| crystal | symmetry | method | mean Born charge of Sb [e] | largest principal refractive index |
|---|---|---|---|---|
| La2CuSbSe5 | Pnma | derived from perturbation theory for the dielectric response (r2SCAN) | 5.51 | 3.74 |